Computed values

amorphous HfO2 with 6.7 OH per nm², carrying the product of Ru(dmbd)(CO)3 → Ru(dmbd)(CO)2* + CO, reaction Ru(dmbd)(CO)2* + H2 → Ru(dmbd)(CO)(H2)* + CO, 1.19 nm² cell; r²SCAN+rVV10 (remark: not checked against measurements; one patch of a glass that a learned potential made; the ligand could probably leave far faster unaided; the precursor's own reaction is doubtful); reaction barrier from the adsorbed state 1.89 eV; ETS relative to the separated reactants 1.76 eV
bare W(110), reaction MoCl5 → MoCl4* + Cl* at a full inhibitor layer of acetone (bound by acetone → C3H5O* + ½ H2; 4.7 per nm²), less one molecule per cell,, 1.48 nm² cell; r²SCAN+rVV10 (remark: the inhibitors move aside, over an unknown barrier); length of the reacting Mo–Cl bond in the transition-state structure 3.21 Å; length of the reacting Mo–W bond in the transition-state structure 3.49 Å; length of the reacting Cl–W bond in the transition-state structure 2.40 Å
bare TiN(100) surface, (ethylcyclopentadienyl)(pyrrolyl)ruthenium adsorbed on a full inhibitor layer of bis(dimethylamino)dimethylsilane (bound by SiMe2(NMe2)2 → SiC4H12N* + C2H6N*; 1.1 per nm²), less one molecule per cell,, surface cell area 1.78 nm²; r²SCAN+rVV10; shortest N–Ti distance between the molecule and the surface (N in the molecule, Ti in the surface) 2.21 Å; shortest Ru–N distance between the molecule and the surface (Ru in the molecule, N in the surface) 2.04 Å; height of the precursor Ru atom above the topmost heavy atom of the undisturbed layer -1.0 Å; Bader net charge of the adsorbate -0.67 e
a-SiO2 surface terminated by 4.1 Si-CH3 nm⁻², (1-ethyl-1,4-cyclohexadiene)(ethylbenzene)ruthenium adsorbed, surface cell area 1.45 nm²; transition-state theory on ωB97M-V//r²SCAN+rVV10 (remark: not checked against measurements; one patch of a glass that a learned potential made; the slab may have a lower form); Arrhenius activation energy for molecular desorption (250 °C) 0.73 eV; log10 of the molecular desorption rate constant in s⁻¹ at 150 °C 9.5; log10 of the molecular desorption rate constant in s⁻¹ at 250 °C 11.2; log10 of the molecular desorption rate constant in s⁻¹ at 350 °C 12.4; log10 of the molecular desorption rate constant in s⁻¹ at 450 °C 13.1
clean Cu(110), reaction [C4H9S]* + HfCl4 → Cl* + [C4H9S]HfCl3 at a full inhibitor layer of butanethiol (bound by BuSH → C4H9S* + ½ H2; 5.6 per nm²), less one molecule per cell,, in-plane cell area 1.08 nm², pressure of the gas 10 Pa; transition-state theory on r²SCAN+rVV10 (remark: not checked against measurements; from a constrained structure, not a true saddle; the products lie above the transition state; the separated products may be too high; the top may be a constrained point on the way into the layer; with estimated vibrations); log10 of the site-normalized net reaction rate in s⁻¹ at 150 °C, with competing channels neglected -2.9; log10 of the site-normalized net reaction rate in s⁻¹ at 250 °C, with competing channels neglected -2.0; log10 of the site-normalized net reaction rate in s⁻¹ at 350 °C, with competing channels neglected -1.6